DFT results

crystal	symmetry	theory	result
intermetallic ScHf4In5	No. 123	DFT-r2SCAN	nearest neighbours (Hf–Hf) 3.11 Å; nearest neighbours (In–In) 3.11 Å; nearest neighbours (Sc–Sc) 3.11 Å
cesium cadmium hydride Cs2CdH4	No. 62	DFT-r2SCAN	mean Bader charge (Cs) 0.80 e; mean Bader charge (Cd) 0.50 e; mean Bader charge (H) -0.53 e